Computed values

Within RPBE + Boltzmann transport with electron-phonon scattering, hcp lead (remark: the phonons aren't converged) is found to have a ρph along the a axis at 295 K of 25.2 uOhm cm, a ρph along the c axis at 295 K of 22.2 uOhm cm, a phonon-limited electrical resistivity at 295 K from the direction-averaged conductivity of 24.1 uOhm cm and an EMFP at 295 K (ρλ product / phonon-limited resistivity) of 3.77 nm.

Within r2SCAN + Boltzmann transport with electron-phonon scattering, MnP-type palladium monogermanide [Pnma, no. 62] (axes b < a < c) (remark: this method missed its lab check) is found to have a ρph along the a axis at 295 K of 13.4 uOhm cm, an electrical resistivity due to phonon scattering at 295 K, current along b of 14.1 uOhm cm, a ρph along the c axis at 295 K of 16.7 uOhm cm, a phonon-limited electrical resistivity at 295 K from the direction-averaged conductivity of 14.6 uOhm cm and an EMFP at 295 K (ρλ product / phonon-limited resistivity) of 10.5 nm.

AlB2-type titanium diboride was studied in r2SCAN + Boltzmann transport with electron-phonon scattering (remark: this method missed its lab check), where its ρph along the a axis at 295 K equals 6.08 uOhm cm, its ρph along the c axis at 295 K equals 7.73 uOhm cm, its phonon-limited electrical resistivity at 295 K from the direction-averaged conductivity equals 6.54 uOhm cm and its EMFP at 295 K (ρλ product / phonon-limited resistivity) equals 34.4 nm.

Within r2SCAN + Boltzmann transport with electron-phonon scattering, FeSi-type rhodium silicide (remark: this method missed its lab check) is found to have a phonon-limited electrical resistivity at 295 K of 64.3 uOhm cm and an EMFP at 295 K (ρλ product / phonon-limited resistivity) of 11.9 nm.

Within PBEsol + Boltzmann transport, β-WB [Cmcm] (remark: the same calculation in r2SCAN missed its lab check) is found to have a ρph along the a axis at 295 K of 15.9 uOhm cm, an electrical resistivity due to phonon scattering at 295 K, current along b of 12.1 uOhm cm, a ρph along the c axis at 295 K of 11.5 uOhm cm and a direction-averaged phonon-limited resistivity at 295 K of 12.9 uOhm cm.

Re1 Ti1 [Pm-3m, no. 221] was studied in PBEsol + Boltzmann transport (remark: the same calculation in r2SCAN missed its lab check), where its phonon-limited electrical resistivity at 295 K equals 5.33 uOhm cm, its phonon-limited electrical resistivity at 373 K equals 6.99 uOhm cm and its phonon-limited electrical resistivity at 673 K equals 13.4 uOhm cm.

Within PBEsol + Boltzmann transport, In1 Li2 Pt1 [F-43m, no. 216] (remark: the same calculation in r2SCAN missed its lab check) is found to have a phonon-limited electrical resistivity at 295 K of 8.67 uOhm cm, a phonon-limited electrical resistivity at 373 K of 11.2 uOhm cm and a phonon-limited electrical resistivity at 673 K of 20.6 uOhm cm.

Within r2SCAN with spin–orbit coupling + Boltzmann transport, Li2PdAl [F-43m] (remark: the same calculation in r2SCAN missed its lab check) is found to have a phonon-limited electrical resistivity at 295 K of 7.55 uOhm cm, a phonon-limited electrical resistivity at 373 K of 9.87 uOhm cm and a phonon-limited electrical resistivity at 673 K of 18.6 uOhm cm.

D022 HfGa3 was studied in PBEsol + Boltzmann transport (remark: the same calculation in r2SCAN missed its lab check), where its ρph along the a axis at 295 K equals 10.8 uOhm cm, its ρph along the c axis at 295 K equals 11.9 uOhm cm and its direction-averaged phonon-limited resistivity at 295 K equals 11.2 uOhm cm.

Within RPBE + Boltzmann transport, Ge1 Rh3 Y2 [R-3m, no. 166] (remark: the same calculation in r2SCAN missed its lab check) is found to have a ρph along the a axis at 295 K of 44.7 uOhm cm, a ρph along the c axis at 295 K of 17.7 uOhm cm and a direction-averaged phonon-limited resistivity at 295 K of 29.6 uOhm cm.

molybdenum (Mo) was studied in PBEsol + Boltzmann transport, where its phonon-limited electrical resistivity at 295 K equals 5.18 uOhm cm, its phonon-limited electrical resistivity at 373 K equals 6.77 uOhm cm and its phonon-limited electrical resistivity at 673 K equals 12.8 uOhm cm.

Ag1 In1 Li2 [F-43m, no. 216] was studied in PBEsol + Boltzmann transport with electron-phonon scattering (remark: the same calculation in r2SCAN missed its lab check), where its phonon-limited electrical resistivity at 295 K equals 7.52 uOhm cm and its EMFP at 295 K (ρλ product / phonon-limited resistivity) equals 12.8 nm.

Within RPBE + Boltzmann transport, AuGa2 [Fm-3m] (remark: the same calculation in r2SCAN missed its lab check) is found to have a phonon-limited electrical resistivity at 295 K of 11.8 uOhm cm, a phonon-limited electrical resistivity at 373 K of 15.0 uOhm cm and a phonon-limited electrical resistivity at 673 K of 27.3 uOhm cm.

Within r2SCAN + Boltzmann transport with electron-phonon scattering, Al2 B2 Ru3 [Cmmm, no. 65] (axes c < a < b) (remark: this method missed its lab check; the phonons aren't converged) is found to have a ρph along the a axis at 295 K of 38.4 uOhm cm, an electrical resistivity due to phonon scattering at 295 K, current along b of 87.0 uOhm cm, a ρph along the c axis at 295 K of 34.6 uOhm cm, a phonon-limited electrical resistivity at 295 K from the direction-averaged conductivity of 45.1 uOhm cm and an EMFP at 295 K (ρλ product / phonon-limited resistivity) of 3.12 nm.

Within PBEsol + Boltzmann transport with electron-phonon scattering, L12 Al3Zr [Pm-3m] (remark: the same calculation in r2SCAN missed its lab check) is found to have a phonon-limited electrical resistivity at 295 K of 9.13 uOhm cm and an EMFP at 295 K (ρλ product / phonon-limited resistivity) of 10.4 nm.

Heusler Cu2ScAl was studied in RPBE + Boltzmann transport (remark: the same calculation in r2SCAN missed its lab check), where its phonon-limited electrical resistivity at 295 K equals 14.9 uOhm cm, its phonon-limited electrical resistivity at 373 K equals 19.1 uOhm cm and its phonon-limited electrical resistivity at 673 K equals 35.0 uOhm cm.

Within r2SCAN + Boltzmann transport, Sc3MgRu2 [P4/mmm] (remark: this method missed its lab check) is found to have a ρph along the a axis at 295 K of 12.6 uOhm cm, a ρph along the c axis at 295 K of 10.3 uOhm cm and a direction-averaged phonon-limited resistivity at 295 K of 11.7 uOhm cm.

niobium monosulfide (NbS) [P-6m2, no. 187] was studied in r2SCAN with spin–orbit coupling + Boltzmann transport (remark: the same calculation in r2SCAN missed its lab check), where its ρph along the a axis at 295 K equals 23.4 uOhm cm, its ρph along the c axis at 295 K equals 12.9 uOhm cm and its direction-averaged phonon-limited resistivity at 295 K equals 18.4 uOhm cm.

Within PBEsol + Boltzmann transport with electron-phonon scattering, L12 ScGa3 [Pm-3m] (remark: the same calculation in r2SCAN missed its lab check) is found to have a phonon-limited electrical resistivity at 295 K of 11.8 uOhm cm and an EMFP at 295 K (ρλ product / phonon-limited resistivity) of 7.65 nm.

NiAs-type IrSn was studied in RPBE + Boltzmann transport (remark: the same calculation in r2SCAN missed its lab check), where its ρph along the a axis at 295 K equals 8.59 uOhm cm, its ρph along the c axis at 295 K equals 18.6 uOhm cm and its direction-averaged phonon-limited resistivity at 295 K equals 10.5 uOhm cm.

Within r2SCAN + Boltzmann transport, Al5 Ni2 Zr1 [I4/mmm, no. 139] (remark: this method missed its lab check) is found to have a ρph along the a axis at 295 K of 10.9 uOhm cm, a ρph along the c axis at 295 K of 25.1 uOhm cm and a direction-averaged phonon-limited resistivity at 295 K of 13.5 uOhm cm.

barium monogermanide (BaGe) [Cmcm, no. 63] (axes c < a < b) was studied in r2SCAN + Boltzmann transport with electron-phonon scattering (remark: this method missed its lab check), where its ρph along the a axis at 295 K equals 70.5 uOhm cm, its electrical resistivity due to phonon scattering at 295 K, current along b equals 333 uOhm cm, its ρph along the c axis at 295 K equals 35.6 uOhm cm, its phonon-limited electrical resistivity at 295 K from the direction-averaged conductivity equals 66.2 uOhm cm and its EMFP at 295 K (ρλ product / phonon-limited resistivity) equals 9.85 nm.

L12 LaSn3 [Pm-3m] was studied in RPBE + Boltzmann transport (remark: the same calculation in r2SCAN missed its lab check; the lattice has imaginary phonons at 295 K in one or more functionals), where its phonon-limited electrical resistivity at 295 K equals 24.1 uOhm cm, its phonon-limited electrical resistivity at 373 K equals 30.4 uOhm cm and its phonon-limited electrical resistivity at 673 K equals 54.0 uOhm cm.

Within PBEsol + Boltzmann transport, YMgCu4 [F-43m] (remark: the same calculation in r2SCAN missed its lab check) is found to have a phonon-limited electrical resistivity at 295 K of 13.3 uOhm cm, a phonon-limited electrical resistivity at 373 K of 17.3 uOhm cm and a phonon-limited electrical resistivity at 673 K of 33.7 uOhm cm.